First-principles data

| Crystal | Symmetry | Case | Theory | Linear thermal expansion at 300 K in dynamics under a potential corrected by DFT [10⁻⁶/K] |
|---|---|---|---|---|
| AlB2-type VB2 | P6/mmm | temperature: 1600 | PET-MAD corrected by r2SCAN, by classical dynamics at 300 K | 9.1 |
| orthorhombic NiGe | Pnma | temperature: 1100 | PET-MAD corrected by r2SCAN, by classical dynamics at 300 K | 14.0 |
| Pa3AsN4 | R-3m | temperature: 1600 | PET-MAD corrected by r2SCAN, by classical dynamics at 300 K | 8.6 |